{"compound": "TaNbC2", "space_group": "P-6m2", "method": "MACE-MPA-0 (machine-learned potential)", "K_0 [GPa]": 311}
{"compound": "monoclinic RuRhCoNi", "space_group": "Pm", "system": "1/1 SL", "method": "PET-OMat-S (machine-learned potential)", "K_0 [GPa]": 220}